Calculated properties

formula, symmetry, system, theory, remark, surface energy per unit area [J m⁻²]
(010)-oriented ordered CaSn₀.₅Ge₀.₅ surface, #38, 4.7 Å thick layer, optB88-vdW, doubtful: it includes the strain energy of another functional's geometry, 1.1
ε-Ti2N, P42/mnm, "(001) surface, 6.0 Å film", DFT (r2SCAN), doubtful: it includes the strain energy of another functional's geometry, 2.9
(111)-oriented antifluorite magnesium stannide surface, -, 15.7 Å thick layer, PET-OMat-S (machine-learned potential), -, 0.4
(112̄0)-oriented Al₅PAs₃Sb surface, #160, 4.0 Å thick layer, DFT (LDA), doubtful: it includes the strain energy of another functional's geometry, 0.7
BiSeI (bismuth selenoiodide), #62, "(010) surface, 8.4 Å thick layer", DFT (PBE), -, 0.2
Li-Ga compound Li₃Ga₂, #166, "(0001) surface, 18.4 Å thick layer", DFT (PBEsol), -, 1.9
(0001)-oriented alpha-quartz germania surface, -, 9.5 Å thick layer, DFT (PBEsol), -, 0.7
6R-CaSi2, R-3m, "(11-20) surface, 3.9 Å film", r2SCAN+rVV10, doubtful: it includes the strain energy of another functional's geometry, 1.0